crystal & case & method & remark & result \\
\hline
manganese impurity at the CSL Σ5 (210)[001] symmetric tilt boundary in fcc iridium & substitutional at an Ir site 1.2 Å from the GB plane, one solute per 0.83 nm² & r2SCAN meta-GGA & this method missed its lab check & energy of the segregated solute minus that of the solute on a substitutional site in bulk Ir -0.04 eV \\
P at the Ir(111)/TiN(111) coincidence interface with Ti-terminated TiN & Γ = 1/1.02 atoms/nm², 16:13 interface supercell, twisted by 13.9°, TiN lattice strained 0.8% and 0.8% & RPBE & not checked against measurements; an idealized interface, with no sites tried inside the TiN & segregation energy at the preferred site with respect to the substitutional position in bulk Ir (negative = exothermic) -0.98 eV \\